compound & symmetry & case & theory & remark & result \\
\hline
otherwise passivated Si(001)-(2×1):Cl surface & - & reaction SiF4(g) → SiF3* + F* (dissociative adsorption) at the two atoms of one dimer (bare Si and bare Si), in-plane supercell area of 2.36 nm² & transition-state theory on RPBE//r2SCAN+rVV10 & r2SCAN+rVV10 missed its lab check on barriers & decadic logarithm of the rate of passage over the barrier (s⁻¹ per empty site) starting from gas at 1 Torr and 400 °C -4.9; decadic logarithm of the rate of passage over the barrier (s⁻¹ per empty site) starting from gas at 1 Torr and 600 °C -3.3; decadic logarithm of the rate of passage over the barrier (s⁻¹ per empty site) starting from gas at 1 Torr and 800 °C -2.2; decadic logarithm of the rate of passage over the barrier (s⁻¹ per empty site) starting from gas at 1 Torr and 1000 °C -1.5 \\
AlH(Me-amd)* → AlH* + Me-amd* over Rh(111) & - & Me-amd: N,N'-dimethylacetamidinate & optB88-vdW//rev-vdW-DF2 & the same calculation in rev-vdW-DF2 missed its lab check; DFT didn't follow the whole path & reaction barrier measured from the adsorbed reactant 0.77 eV \\
SnO2 (P42/mnm) with Sb on 2.08% of the Sn sites (5.7×10²⁰ cm⁻³) & - & periodic array of neutral dopants, at the undoped r2SCAN lattice, no spin-orbit coupling & TASK on r2SCAN geometries & the same calculation in HSE06 missed its lab check & calculated energy gap change of the dopant-free host with an equal number of excess electrons in a homogeneous neutralizing background -0.010 eV; upward shift of the absorption onset energy (pristine host, same electron density, uniform neutralising background) 0.949 eV; conductivity effective mass of the undoped host with an equal electron concentration in jellium 0.357 mₑ; unscreened Drude plasma energy with the dopants replaced by jellium at the same free-electron density 1.49 eV \\
gaseous TiF4(NH2Me) & - & - & PBE0-D3(BJ) & - & Ti-F bond length (central atom to ligand) 1.768 Å; Ti-N bond length (central atom to ligand) 2.284 Å; IAO atomic charge at the Ti centre 1.76 e; QTAIM charge on the central Ti 2.48 e \\
monoclinic HfO2 & P21/c & Ca on Hf's site, net spin 1 μB at charge -1 and 0 μB at charge -2 & DFT-HSE06 & one charge is never the lowest (negative U); from an extrapolated curve; such values missed their lab check & Franck–Condon energy E$_{FC}$ in final charge state -1, from the ground-state geometry of initial charge state -2 0.96 eV; electron–phonon coupling strength (Huang–Rhys factor) in charge state -1, from the geometry of charge state -2 28 \\
reaction Ir(CH$_2$CHCH$_2$)(CO)$_3$* → Ir(CH$_2$CHCH$_2$)(CO)$_2$* + CO* on Si-terminated IrSi(011) (axes b < a < c) & - & - & RPBE//rev-vdW-DF2 & the top lies below the separated reactants or products & reaction barrier measured from the adsorbed reactant -0.14 eV; saddle-point energy with respect to the gaseous reactant -1.17 eV \\
decomposition of H$_2$O* to OH* and H* on the Sc/Si-terminated (010) surface of ScSi indexed with c < a < b & - & - & harmonic transition-state theory on r2SCAN+rVV10//rev-vdW-DF2 & the same calculation in rev-vdW-DF2 missed its lab check on barriers & log₁₀ of the forward rate constant k$_f$ (s⁻¹) at 200 °C 8.3; log₁₀ of the forward rate constant k$_f$ (s⁻¹) at 300 °C 9.0; log₁₀ of the forward rate constant k$_f$ (s⁻¹) at 400 °C 9.6; log10 of the reverse reaction rate per site in s⁻¹ at unit coverages and 300 °C -3.2; log₁₀ of the surface reaction probability per collision from the gas phase at 300 °C 0.0 \\
a-Al$_2$O$_3$ with an OH site density of 7.2 sites/nm² & - & MoOF4 adsorbed on a full inhibitor layer of bis(dimethylamino)dimethylsilane (bound by SiMe2(NMe2)2 + H* → SiC4H12N* + C2H7N; 1.8 per nm²), A = 1.11 nm² per cell & transition-state theory on r2SCAN+rVV10 & not checked against measurements; one patch of a glass that a learned potential made; the slab has a lower form; with estimated vibrations & Arrhenius E$_a$ for molecular desorption at 400 °C 1.38 eV; log10 of the prefactor of molecular desorption in s⁻¹ at 400 °C 17.6; log10 of the rate coefficient for molecular desorption in s⁻¹ at 250 °C 4.3; log10 of the rate coefficient for molecular desorption in s⁻¹ at 400 °C 7.3; log10 of the rate coefficient for molecular desorption in s⁻¹ at 550 °C 9.1 \\
a-SiO$_2$ with an OH site density of 4.1 sites/nm² & - & reaction O-H* + MoCl5 → O-MoCl4* + HCl at a full inhibitor layer of tris(dimethylamino)(methyl)silane (bound by SiMe(NMe2)3 + H* → SiC5H15N2* + C2H7N; 1.4 per nm²), 1.45 nm² surface unit cell, gas-phase pressure of 10 Pa & transition-state theory on rev-vdW-DF2//r2SCAN+rVV10 & not checked against measurements; from a constrained structure, not a true saddle; one patch of a glass that a learned potential made; the adsorbed precursor is ionized, so this holds only at about one per cell; the slab has a lower form; with estimated vibrations & log10 of net reaction events per site per second at 250 °C, disregarding competing reactions -0.9; log10 of net reaction events per site per second at 400 °C, disregarding competing reactions -0.8; log10 of net reaction events per site per second at 550 °C, disregarding competing reactions -0.7 \\
the aqueous cleavage of the Si-C bond of Si(OH)3-CH2SiH3 (a cluster model of SiC or SiCO) by F⁻ & - & 6 further explicit waters, etchant at 1 mol/L, associative path & PBE0-D3(BJ)/SMD//B3LYP-D4 & this method missed its lab check; the change with temperature is unreliable & log10(k$_{Eyring}$/s⁻¹) per bond at 80 °C with 1 mol/L etchant -7.6 \\
calcium disilicide & #166 & C at the Si position, Si site, Wyckoff 6c, nearest neighbor Si, d$_{NN}$ = 2.38 Å & DFT-r2SCAN & - & relaxation volume V$_{rel}$ calculated with a supercell of 192 lattice sites -24.5 Å^3; separation between the defect atom and its nearest Si neighbour 2.01 Å; off-center displacement of the C defect atom 0.25 Å; QTAIM charge of the C defect atom -2.44 e \\
a-In-Ga-O (In:Ga = 2:1) containing an F_i defect & - & site occupied as fluoride at defect charge -1, F lying 2.07 Å from one Ga and 2.24 and 2.29 Å from two In cations, electron chemical potential at the CBM, ½F$_2$ reference state & DFT-r2SCAN & a learned potential made the glass; not checked against measurements; one site in one model & E^f (q = -1) -2.22 eV \\